## C (space group Fd-3m), B on C's site next to interstitial C, charge 0, C1 but nearly Cs symmetry, local vibrational mode: the highest of 2, mainly a stretch of C-C
r²SCAN results
¹²C→¹³C isotope shift of the harmonic frequency for the defect's C atom: -46.4 cm^-1
¹²C→¹³C isotope shift of the harmonic frequency for one C atom 1.25 Å from the defect's C: -29.3 cm^-1

## rutile GeO2 (space group P42/mnm), Cr on Ge's site, charge 0, spin 1, about D2h symmetry, nucleus: Ge with 6 O at 1.86 to 1.91 Å, 2.87 Å from the atom with the most spin, mean of 2 alike
r2SCAN on HSE06 geometries results
Voronoi spin population of the atom: 0.009 electrons

## magnesium aluminum oxide spinel, Pd_Al, optimal growth conditions for doping, Pd at -0.08 eV and Al at -6.77 eV on a chemical-potential scale where the pure elements are 0
r2SCAN with HSE06 band edges results
remark: an unsure finite-size correction; not checked against measurements
formation energy in the -3 charge state with the Fermi level at the valence band maximum: 17.32 eV

## Si(NH2)2(OH)-NHSiH3 (silicon nitride cluster model) + H3PO4 in water at the first intermediate of Si-N cleavage, 2 further explicit waters, etchant at 1 mol/L, associative path; at this point: adduct
ωB97M-V/SMD//B3LYP-D4 results
Si-N Wiberg bond order (bond to the leaving group): 0.82
IAO charge on the central Si atom: 1.79 e
q_IAO(leaving N): -1.18 e

## corundum (aluminium oxide), Na_Al, charge 0, spin 1, about C1 symmetry, nucleus: O with 4 Al at 1.87 to 2.04 Å, 2.17 Å from the atom with the most spin
DD-PBE0 on HSE06 geometries results
isotropic hyperfine parameter a for ¹⁷O: -30.0 MHz
¹⁷O dipolar hyperfine coupling T (A∥ = a_iso + 2T): -24.7 MHz
¹⁷O NQCC: -5.25 MHz
Voronoi spin population of the atom: 0.290 electrons

## beta-gallia, Ti_Ga–N_O center, 0 charge state, O site with CN = 3 and Ga site with CN = 6, Cs symmetry
PBEsol at r2SCAN's lattice results
N–Ti bond length at the defect: 1.797 Å

## one P atom on free-standing pristine monolayer 1H-WSe2
rev-vdW-DF2 on r2SCAN+rVV10 geometries results
remark: barely checked against measurements; a lower state that displaces an atom of the sheet isn't counted
atomic binding energy at the strongest binding site (free-atom reference, exothermic positive): 0.58 eV

## germanium-I, Li_i–Ga_Ge center, at the measured lattice, charge 0, C3v symmetry, local vibrational mode: the highest of 2, mainly a stretch of Ga-Li
r²SCAN results
vibrational frequency in the harmonic approximation: 384 cm^-1
ω_harm (64-site cell, 1 k-point): 389 cm^-1
vibrational frequency in the harmonic approximation with lithium-6 rather than lithium-7 in the defect centre: 409 cm^-1